Crystal & Symmetry & Functional & Remark & Enthalpy of mixing ΔH$_{mix}$ with respect to pure Fm$\bar{3}$m potassium and Fm$\bar{3}$m lead [meV per atom] \\
\hline
K1 Pb3 & Pm$\bar{3}$m & PBE & doubtful: the cell and its end members may not have kept one structure & -88.96 \\
K1 Pb1 & P4/mmm & LDA & doubtful: it includes the strain energy of another functional's geometry & -111.4 \\